crystal & symmetry & case & theory & remark & result & measured \\
\hline
FeCoNi$_{2}$ & F-43m & - & TPSS & - & net spin moment 1.41 Bohr magnetons per atom & - \\
Sc$_{2}$Pt$_{8}$AlSb & R3m & 3 GPa & DFT-PBEsol & - & unit cell dimension a 5.229 Å; unit-cell edge length c 25.82 Å; theoretical density 14.67 g cm⁻³; average distance from each atom to its closest neighbor 2.691 Å; ⟨d$_{NN}$⟩ (Al site, 16-fold coordination) 3.092 Å & - \\
SnGa$_{2}$O$_{4}$ & Ama2 & - & DFT-PBEsol & - & average volume per atom 14.8 Å³ per atom & - \\
FeAlO$_{3}$ & R32 & 4 GPa & DFT-HSE06 & - & net spin moment 0.00 Bohr magnetons per atom & FeAlO3 (orthorhombic, Pna21) at ambient pressure: saturation moment per atom = 0.08 μB (powder, approximate, spontaneous magnetization per Fe) \\
FeSi & P6$_{3}$/mmc & hexagonal wurtzite as starting point & DFT-PBE & doubtful & E$_{form}$ 0.31 eV atom⁻¹ & FeSi (P213): formation enthalpy = -19 kcal/mol, or -0.412 eV/atom (298 K) \\
SbNbO$_{4}$ & P2$_{1}$/c & - & HSE06@PBE & - & computed smallest valence-to-conduction band gap at the same k-point 3.455 eV & SbNbO4 (Pna21): band gap = 3.12 eV (powder) \\
Cr2OTeBr2 & Pmm2 & - & rev-vdW-DF2 & - & E$_{form}$ -0.70 eV atom⁻¹ & - \\
ZrTaCN & R3m & - & DFT-PBE & - & E$_{form}$ -1.13 eV atom⁻¹ & - \\